Simulation summary

[SCAN] fcc calcium metal: near-Fermi-level density of states (DOS, window half-width ≈ 0.2 eV) = 1.197 states/eV per atom, mean Fermi speed = 4.374 10⁵ m/s, directionally averaged bare plasma frequency = 4.473 eV, direction-averaged resistivity scaling figure of merit (ρ0λ) = 12.91 10⁻¹⁶ Ω m²
[MACE-MPA-0 (machine-learned potential)] Co5Ag6Cu (P3m1) (remark: without LO-TO splitting): ω_max(Γ) = 224 cm^-1
[GFN1-xTB (tight binding)] WMo3S5Se3 (Cm), +0.8% biaxial strain in the (100) plane: direction-averaged hole mass mh (harmonic mean) = 1.345 mₑ
[MEAM (force field)] MnFeCo3Ni3 (P4mm), +4.5% uniaxial strain parallel to [001]: average volume per atom = 11 Å3/atom